Computed values

The (11-20) surface of trigonal ordered Sr0.5Ca0.5ZnSi [P-3m1] (t_film = 4.2 Å) was studied in DFT (r2SCAN) (remark: doubtful: the gap is so narrow that the bands may be crossed or inverted), where its theoretical band gap equals 0.1 eV. rhombohedral CoRh2Ru [R-3m] was studied in MACE-MPA-0 (machine-learned potential), where its lowest optical phonon at the zone centre (negative if imaginary) equals 97.52 cm⁻¹. The (001) surface of V7W2Mo2 [C2/m] (5.7 Å film) was studied in DFT (r2SCAN), where its mean distance to the nearest neighbour equals 2.423 Å, its distance between the film's outermost nuclei equals 4.594 Å and its shortest distance between two atoms equals 2.313 Å. Within hybrid DFT (HSE06), the (010) surface of monoclinic BaCd2K2Te4 [C2/m] (t_film = 6.9 Å) is found to have an electron affinity of 2.9 eV. Within SOGGA11, Au substituting for W in WGe2 [I4/mmm] (1 in 9) is found to have a substitution energy of 1.8 eV. The neutral point defect Ni_Rh (site 1 of 3) in orthorhombic Nb2Ni3Rh3 [Pmmm] (vs. pure elements, 32 atoms/cell) was studied in hybrid DFT (HSE06) (remark: doubtful: it includes the strain energy of another functional's geometry), where its formation energy equals 0.8 eV. Within hybrid DFT (HSE06), the (110) surface of cubic NiRhZn2 [Fm-3m] (t_film = 8.2 Å) is found to have a theoretical band gap of 0.0 eV. Within DFT (r2SCAN), the (0001) surface of rhombohedral Pd3Se2 [R32] (t_film = 13.0 Å) (remark: doubtful) is found to have a work function of 5.3 eV. tetragonal NiRe3Si4Y2 [P-4m2] was studied in vdW-DF2, where its theoretical band gap equals 0.0 eV. The neutral point defect Cu_Pd (next to 11 Cu and 1 Pd) in orthorhombic Cu13Pd3 [Amm2] (Pd-rich limit, 32-atom supercell) was studied in hybrid DFT (HSE06) (remark: doubtful: it includes the strain energy of another functional's geometry), where its formation energy equals 0.6 eV. Within r2SCAN+rVV10, the point defect Rh_Fe in orthorhombic Al2Fe [Fddd] (1/16 substitution) (remark: doubtful) is found to have a substitution energy of -3.7 eV. Within r2SCAN+SOC, cubic AlBaCaO6Ru [F-43m] (remark: not the ground state) is found to have a net magnetic moment of 0.3 μB per atom. tetragonal ordered Na0.5Li0.5BaNb2O6 [I4/mmm] was studied in DFT (r2SCAN) (remark: doubtful: two programs disagree under PBEsol), where its mean distance to the nearest neighbour equals 2.161 Å. The (110) surface of cubic AuBa2Cu [Fm-3m] (t_film = 5.5 Å) was studied in DFT (r2SCAN), where its theoretical band gap equals 0.0 eV. Within r2SCAN+rVV10, monoclinic Cd2Mn3O8 [C2/m] (remark: not the ground state) is found to have a largest spin moment on one atom of 2.685 μB. Within r2SCAN0, B substituting for Ga (next to 4 As) in Ga2Al4As5Sb [R3] (1 in 8) is found to have a theoretical widest gap near the Fermi level of 2.276 eV and a theoretical gap between filled and empty levels of 2.276 eV.